r2SCAN+rVV10 with HSE06 band edges predicts that diyttrium carbide (0001) [R-3m] on top of indium monoselenide (0001) [R3m] (remark: this method failed a lab check: a barrier's change between two metals on one substrate) has an electron barrier height of -0.220 eV and a hole barrier height of 1.34 eV.